{"compound": "the gas-phase reaction Ni(MeCp)2 + H2O → Ni(MeCp)(OH) + MeCpH", "method": "PBE0-D3(BJ)", "magnitude of the transition state's imaginary frequency [cm-1]": 764, "O-H distance in the transition state (breaking bond) [Å]": 1.401, "Ni-C distance in the transition state (breaking bond) [Å]": 3.202, "C-H distance in the transition state (forming bond) [Å]": 1.259, "Ni-O distance in the transition state (forming bond) [Å]": 1.901}
{"compound": "the gas-phase dissociative ionization e⁻ + GaH2(NHtBu) → GaH2 + NHtBu⁺ (rearranged) + 2 e⁻", "method": "B2GP-PLYP-D3(BJ)//ωB97X-D3(BJ)", "remark": "not checked against measurements", "thermochemical threshold energy at 0 K [eV]": 8.72}